First-principles data

Calculations on the reaction OH(surface) + 1/2 F2(g) → F(surface) + 1/2 O2(g) + 1/2 H2(g) on hydroxylated m-HfO$_{2}$(001) [7.6 bridging OH nm⁻², 0.9 OH nm⁻² → F] (in-plane supercell area: 1.05 nm2) with HSE06//r²SCAN+rVV10 (remark: not checked against measurements) yield a cumulative average reaction energy up to this coverage, starting from zero of -0.78 eV. Calculations on the reaction H2O(g) → O(surface) + H2(g) on aluminum (110) surface, bare before adsorption, with 8.9 × 10¹⁴ O atoms/cm² adsorbed (in-plane supercell area: 0.90 nm2) with r²SCAN+rVV10 (remark: this method missed its lab check; a rebuilt layer, which a real surface needn't reach) yield a cumulative average reaction energy up to this coverage, starting from zero of -2.32 eV. Calculations on the reaction 1/2 Cl2(g) → Cl(surface) on Cl adsorbed on clean Si(100)-p(2×2) with tilted dimers, 10.2 atoms/nm² (in-plane supercell area: 1.18 nm2) with r²SCAN+rVV10 (remark: this method missed its lab check on metals; a rebuilt layer, which a real surface needn't reach) yield a cumulative average reaction energy up to this coverage, starting from zero of -2.38 eV and an average reaction energy from 8.5 per nm² to this coverage of -1.92 eV. Calculations on the reaction N(surface) + 3/2 F2(g) → 3 F(surface) + 1/2 N2(g) on restructured clean β-Si$_{3}$N$_{4}$(0001) after N-to-F exchange of 1.3 N nm⁻² at 3 F per N removed (in-plane supercell area: 1.50 nm2) with HSE06//r²SCAN+rVV10 (remark: not checked against measurements; a rebuilt layer, which a real surface needn't reach; its edge-sharing tetrahedra may be unusually reactive) yield a cumulative average reaction energy up to this coverage, starting from zero of -16.22 eV.